Simulation summary

Calculations on a C atom (bonded to H and 2 C; one of 5 alike) of intact adsorbed PhSH on hydroxylated (-111) surface of monoclinic HfO2 with 2.3 terminal and 2.3 bridging OH groups per nm² (coverage 0.76 × 10¹⁴ cm⁻²) with r2SCAN ΔSCF on r2SCAN+rVV10 geometries (remark: not checked against measurements) yield a core-level C 1s binding-energy shift (relative to C bonded to H and 2 C in gaseous PhSH, a mean over 5 such atoms) of -0.53 eV, an initial-state part of the C 1s shift (relative to C bonded to H and 2 C in gaseous PhSH, a mean over 5 such atoms) of 0.42 eV and a final-state (screening) part of the C 1s shift (relative to C bonded to H and 2 C in gaseous PhSH, a mean over 5 such atoms) of -0.95 eV.

Calculations on a C atom (in C2H6NSb; bonded to 3 H and N; one of 2 alike) of the adsorbed product of the step O-H* + O-Sb(NMe2)2* → (O)2Sb(NMe2)* + HNMe2 (earlier: Sb(NMe2)3 binds at O-H and loses NMe2 as HNMe2) on amorphous SiO2 with 4.1 OH per nm² (coverage 0.69 per nm²) with HSE06 ΔSCF on r2SCAN+rVV10 geometries (remark: not checked against measurements; one small patch, and a learned potential made the glass; the surface is metastable, as it has a lower form; the product may have lower forms; less sure, as electrons probably drifted into a level that the hole pulls down) yield a core-level C 1s binding-energy shift (relative to C bonded to 3 H and N in gaseous Sb(NMe2)3) of 0.20 eV.